Calculated properties

CrPd9V2 (space group P4/mmm, #123) by r²SCAN → principal EFG component V_zz at the V site -1.03 ×10²¹ V/m², vanadium electric field gradient (EFG) asymmetry parameter 0.00, modulus of the vanadium nuclear quadrupole coupling e²Qq/h 1.29 MHz, maximum vanadium nuclear quadrupole resonance (NQR) frequency 0.277 MHz